{"compound": "gaseous HiPr-fmd", "system": "name: N,N'-diisopropylformamidine", "method": "B2GP-PLYP-D3(BJ)//ωB97X-D3(BJ)", "vertical ionization energy [eV]": 8.24, "adiabatic ionization energy [eV]": 7.92}
{"compound": "OH-terminated amorphous Al2O3 (7.2 OH nm⁻²)", "system": "reaction [CH3O3S]* + MoO2Cl2 → Cl* + [CH3O3S]MoO2Cl at a full inhibitor layer of methanesulfonic acid (bound by MeSO3H + OH* → CH3SO3* + H2O; 3.6 per nm²), less one molecule per cell,, in-plane cell area 1.11 nm²", "method": "ωB97M-V//r2SCAN+rVV10", "remark": "not checked against measurements; one patch of a glass that a learned potential made; the slab has a lower form", "transition-state energy (relative to the separated reactants) [eV]": 0.51, "activation barrier (from the adsorbed state) [eV]": 1.74, "reaction energy (from the separated reactants to the adsorbed products) [eV]": -0.97, "reaction energy (from the separated reactants to the separated products) [eV]": 0.68}